DFT results

GeSi5W3 (Fmm2), Ga on the Si site (GaSi) (next to 3 Ge, 2 Si and 5 W), 1 in 15; DFT (PBE); density of states within about 0.4 eV of the Fermi energy: 0.192 states/eV per atom
AgAu (P63/mmc); DFT (PBE); density of states within about 0.4 eV of the Fermi energy: 0.286 states/eV per atom; highest Γ-point phonon frequency of the simulation cell: 150.4 cm-1